Simulation summary

MgLi2GeSe3S (P1)
functional: LDA
mean atomic volume: 22.4 Å³ per atom

GaHf2Sb3 (P-4m2), at p = 1.5 GPa
functional: TPSS
mean atomic volume: 21.7 Å³ per atom